First-principles data

[r2SCAN] low-density a-InGaZnO4 (ρ = 5.24 g/cm³), O atom (bonded to 1 In and 2 Ga; 2.61 Å from the defect) at an O vacancy holding one H (charge -1; as H on metal; the missing O was bonded to 1 In, 2 Ga and 1 Zn; nearest metals Zn at 1.6 Å, In at 2.0 Å, Ga at 2.3 Å, In at 3.2 Å and Ga at 3.4 Å) (remark: not checked against measurements; a learned potential made the glass; it may ionize in a larger cell; metals trap two of the electrons, and in HSE06 such forms are almost never as stable as charge +1; without the cell's charged background, about 0.2 eV higher per unit of positive charge; with the core hole its sign may differ): ΔEB(O 1s, initial state) with respect to the pristine-film O average = 0.19 eV, O 1s BE shift (initial state only, same atom, defective minus pristine) = 0.23 eV
[r2SCAN] a-In2O3, O atom (bonded to 4 In; 3.10 Å from the defect) at interstitial H (charge -1; as a hydroxyl; nearest metals In at 2.6 Å, In at 2.7 Å, In at 3.0 Å, In at 3.1 Å and In at 3.2 Å) (remark: not checked against measurements; a learned potential made the glass; it may ionize in a larger cell; metals trap two of the electrons, and in HSE06 such forms are almost never as stable as charge +1; includes a lasting rearrangement of the glass; without the cell's charged background, about 0.2 eV higher per unit of positive charge; with the core hole its sign may differ): ΔEB(O 1s, initial state) with respect to the pristine-film O average = -0.06 eV, O 1s BE shift (initial state only, same atom, defective minus pristine) = 0.04 eV